Simulation summary

O diffusion in the fcc Ag matrix, away from grain boundaries | RPBE (remark: the same calculation in r2SCAN missed its lab check) | migration barrier of the interstitial O 0.36 eV
O transport along the Σ11 (113)/[11̄0] symmetric tilt grain boundary in face-centred cubic Au | RPBE (remark: the same calculation in r2SCAN missed its lab check) | migration barrier of the interstitial O (along [1-10]) 0.40 eV | migration barrier of the interstitial O (along [33-2]) 0.51 eV